{"formula": "SeTeZr", "sg": "P3m1, No. 156", "case": "sheet, 3 monolayers", "xc": "PW91", "DOS within ~0.2 eV of EF [states/eV per atom]": 0.253}
{"formula": "C2SiW", "sg": "P3m1, No. 156", "case": "(11-20) surface, 9.3 Å thick layer", "xc": "LDA", "DOS within ~0.2 eV of EF [states/eV per atom]": 0.353}
{"formula": "Pt4Ru", "sg": "Immm, No. 71", "case": "(001) surface, 20.7 Å thick layer", "xc": "PBEsol", "DOS within ~0.2 eV of EF [states/eV per atom]": 1.174}
{"formula": "CGa2O", "sg": "R3m, No. 160", "case": "(11-20) surface, 4.9 Å thick layer", "xc": "PBEsol", "remark": "doubtful", "DOS within ~0.2 eV of EF [states/eV per atom]": 0.127}
{"formula": "FeSe", "sg": "P4/nmm, No. 129", "case": "sheet, 2 monolayers", "xc": "vdW-DF-C09", "remark": "doubtful", "DOS within ~0.2 eV of EF [states/eV per atom]": 0.724}
{"formula": "MoNi", "sg": "P4/mmm", "case": "(110) surface, 9.2 Å film", "xc": "PBE", "DOS within ~0.2 eV of EF [states/eV per atom]": 1.018}
{"formula": "Pt", "case": "(111) surface, 11.5 Å thick layer", "xc": "PBE", "DOS within ~0.2 eV of EF [states/eV per atom]": 2.080}
{"formula": "Mn2ZnS3", "sg": "Immm", "xc": "LDA", "remark": "not the ground state", "DOS within ~0.2 eV of EF [states/eV per atom]": 0.514, "spin polarization near the Fermi level [%]": -13.12, "largest atomic spin magnetic moment [μ_B]": 4.300}
{"formula": "SiTi", "sg": "Cmmm, No. 65", "case": "(010) surface, 12.3 Å thick layer", "xc": "PBEsol", "DOS within ~0.2 eV of EF [states/eV per atom]": 0.695}
{"formula": "Hf", "sg": "P6/mmm", "case": "(0001) surface, 16.2 Å film", "xc": "revPBE", "DOS within ~0.2 eV of EF [states/eV per atom]": 0.719}
{"formula": "Mg2Cu3Si", "sg": "P63/mmc", "case": "(10-10) surface, 12.9 Å film", "xc": "AM05", "DOS within ~0.2 eV of EF [states/eV per atom]": 0.287}
{"formula": "NbSe2", "sg": "P63/mmc, No. 194", "case": "sheet, 4 monolayers", "xc": "optB88-vdW", "DOS within ~0.2 eV of EF [states/eV per atom]": 0.948}
{"formula": "B31 GeRh", "case": "(100) surface, 8.5 Å thick layer", "xc": "PBE", "DOS within ~0.2 eV of EF [states/eV per atom]": 0.657}
{"formula": "LaY", "sg": "P3m1, No. 156", "case": "(11-20) surface, 5.5 Å thick layer", "xc": "PBE", "DOS within ~0.2 eV of EF [states/eV per atom]": 2.368}
{"formula": "Ni2AuBi", "sg": "Fm-3m", "xc": "PBEsol", "DOS within ~0.2 eV of EF [states/eV per atom]": 0.540, "Fermi velocity averaged over the Fermi surface [10⁵ m/s]": 5.282}
{"formula": "GdPd3", "sg": "Pm-3m, No. 221", "case": "(111) surface, 4.7 Å thick layer", "xc": "PBEsol", "DOS within ~0.2 eV of EF [states/eV per atom]": 0.489, "largest atomic spin magnetic moment [μ_B]": 6.799}
{"formula": "BeTa2", "sg": "I4/mcm, No. 140", "case": "(101) surface, 9.4 Å thick layer", "xc": "vdW-DF-C09", "DOS within ~0.2 eV of EF [states/eV per atom]": 0.792}
{"formula": "rhombohedral Sb", "case": "(10-11) surface, 18.0 Å thick layer", "xc": "PBEsol", "DOS within ~0.2 eV of EF [states/eV per atom]": 0.180}
{"formula": "AgAu3In", "sg": "P3m1, No. 156", "case": "(11-20) surface, 6.9 Å thick layer", "xc": "PBE", "DOS within ~0.2 eV of EF [states/eV per atom]": 0.404}
{"formula": "CuSe", "sg": "F-43m, No. 216", "case": "(110) surface, 9.6 Å thick layer", "xc": "PBE+D4", "DOS within ~0.2 eV of EF [states/eV per atom]": 0.806}
{"formula": "AuGaSc", "sg": "P63mc, No. 186", "xc": "PBE", "DOS within ~0.2 eV of EF [states/eV per atom]": 0.686}
{"formula": "HfZr2CN2", "sg": "Immm", "case": "(010) surface, 9.2 Å film", "xc": "WC", "DOS within ~0.2 eV of EF [states/eV per atom]": 0.235}
{"formula": "MoSi6Ti2", "sg": "C222, No. 21", "xc": "LDA", "DOS within ~0.2 eV of EF [states/eV per atom]": 0.295}
{"formula": "ordered Zr0.5Ti0.5Si2", "sg": "P2/c, No. 13", "case": "(001) surface, 6.4 Å thick layer", "xc": "vdW-DF-C09", "DOS within ~0.2 eV of EF [states/eV per atom]": 0.490}
{"formula": "ordered NiP0.5As0.5", "sg": "P-6m2, No. 187", "xc": "PBEsol", "DOS within ~0.2 eV of EF [states/eV per atom]": 0.499, "Fermi velocity averaged over the Fermi surface [10⁵ m/s]": 5.563}
{"formula": "Hg2Na", "sg": "P6/mmm, No. 191", "case": "(11-20) surface, 10.3 Å thick layer", "xc": "r²SCAN+D4+SOC", "DOS within ~0.2 eV of EF [states/eV per atom]": 0.404}
{"formula": "IrCoSi4", "sg": "R-3m", "case": "(11-20) surface, 7.8 Å film", "xc": "PBE", "DOS within ~0.2 eV of EF [states/eV per atom]": 0.515}
{"formula": "AuCuSn2", "sg": "P-3m1, No. 164", "case": "(11-20) surface, 8.5 Å thick layer", "xc": "optB86b-vdW", "DOS within ~0.2 eV of EF [states/eV per atom]": 0.427}
{"formula": "CoNiSi4", "sg": "C2/m, No. 12", "case": "(100) surface, 18.6 Å thick layer", "xc": "optB88-vdW", "DOS within ~0.2 eV of EF [states/eV per atom]": 0.209}
{"formula": "NiSi4Ti", "sg": "R-3m, No. 166", "case": "(11-20) surface, 5.5 Å thick layer", "xc": "PBE", "DOS within ~0.2 eV of EF [states/eV per atom]": 0.591}
{"formula": "TaNbC", "sg": "P3m1", "xc": "WC", "DOS within ~0.2 eV of EF [states/eV per atom]": 0.303}
{"formula": "Zr", "sg": "Fm-3m, No. 225", "xc": "LDA", "DOS within ~0.2 eV of EF [states/eV per atom]": 1.524, "Fermi velocity averaged over the Fermi surface [10⁵ m/s]": 4.820}